Relaxed structures from a DFT study of a free-standing 2.27 nm thick (110) film of MoSi2 (I4/mmm); 10 atomic layers

They can include metastable forms, forms that only their symmetry keeps from distorting, and reference structures, such as a clean host or a free molecule. Many lattices were held, and may come from another functional.

A film (10 Mo and 20 Si atoms), relaxed in PBEsol:
30
Lattice="4.5187 0 0 2.2478 3.9199 0 0 0 35.4" pbc="T T F"
Si 1.097 0.635 7.554
Mo 3.383 1.96 7.647
Si 5.67 3.285 7.554
Mo 0 0 9.836
Si 2.271 1.316 9.786
Si 4.496 2.604 9.786
Si 1.12 0.649 12.058
Mo 3.383 1.96 12.071
Si 5.646 3.271 12.058
Mo 0 0 14.322
Si 2.267 1.313 14.314
Si 4.5 2.607 14.314
Si 1.116 0.647 16.571
Mo 3.383 1.96 16.573
Si 5.65 3.273 16.571
Mo 0 0 18.827
Si 2.267 1.313 18.829
Si 4.499 2.607 18.829
Si 1.117 0.647 21.086
Mo 3.383 1.96 21.078
Si 5.65 3.273 21.086
Mo 0 0 23.329
Si 2.263 1.311 23.342
Si 4.503 2.609 23.342
Si 1.112 0.644 25.614
Mo 3.383 1.96 25.564
Si 5.654 3.276 25.614
Mo 0 0 27.753
Si 2.287 1.325 27.846
Si 4.48 2.595 27.846

A film (10 Mo and 20 Si atoms), relaxed in r2SCAN:
30
Lattice="4.5187 0 0 2.2478 3.9199 0 0 0 35.4" pbc="T T F"
Si 1.101 0.638 7.521
Si 5.665 3.282 7.521
Mo 3.383 1.96 7.6
Mo 0 0 9.795
Si 2.272 1.316 9.752
Si 4.495 2.604 9.752
Si 1.119 0.648 12.037
Mo 3.383 1.96 12.043
Si 5.647 3.271 12.037
Mo 0 0 14.305
Si 2.267 1.313 14.3
Si 4.5 2.607 14.3
Si 1.116 0.647 16.567
Mo 3.383 1.96 16.568
Si 5.65 3.273 16.567
Mo 0 0 18.832
Si 2.267 1.313 18.833
Si 4.499 2.606 18.833
Si 1.116 0.647 21.1
Mo 3.383 1.96 21.095
Si 5.65 3.273 21.1
Mo 0 0 23.357
Si 2.264 1.312 23.363
Si 4.503 2.608 23.363
Si 1.111 0.644 25.648
Mo 3.383 1.96 25.605
Si 5.655 3.276 25.648
Mo 0 0 27.8
Si 2.282 1.322 27.879
Si 4.485 2.598 27.879
